Simulation summary

crystal & symmetry & case & functional & result \\
\hline
Rb2CsNbO4 & I-42m & - & SevenNet-0+D3(BJ) (machine-learned potential) & volume 25 Å³/atom \\
CoIn$_2$ & No. 70 & +1.5% strain applied along the [001] axis & HSE06 & density of states within about 0.4 eV of the Fermi energy 0.437 states/eV per atom; strain energy 1.904 meV per atom; axial stress under uniaxial loading (tensile positive) 2.260 GPa \\